Simulation summary

r²SCAN+rVV10 predicts that a surface Si atom (bonded to 4 Ni and Si, and to N of the adsorbate; 0.2 Å above the adsorbate-free surface's top heavy atom) beside intact adsorbed HfCp(NMe2)3 on clean (010) face of orthorhombic NiSi (Pnma, shortest axis b) (surface coverage 0.44 nm⁻²) (remark: the thin slab distorts; the surface is metastable, as it has a lower form) has a min. Si-Ni bond distance of 2.34 angstrom, a length of the longest silicon–nickel bond of 2.48 angstrom, a Si–Si bond length of 2.51 angstrom and a bond length between surface Si and adsorbate N of 1.92 angstrom.